{"formula": "UNi2P2", "sg": "I4/mmm", "case": "(100) surface, 7.4 Å film", "xc": "r²SCAN", "remark": "doubtful: the cell isn't fully relaxed", "work function Φ [eV]": 3.71}
{"formula": "inverse trirutile O6V2W", "case": "Cr replacing W, 1 in 4", "xc": "rMS-RPBEl", "density of states N(E) averaged over approximately E_F ± 0.4 eV [states/eV per atom]": 0.314, "DOS spin polarization near E_F [%]": 97.93, "total spin magnetic moment of the cell [μ_B]": 16, "maximum local spin moment [μ_B]": 2.776}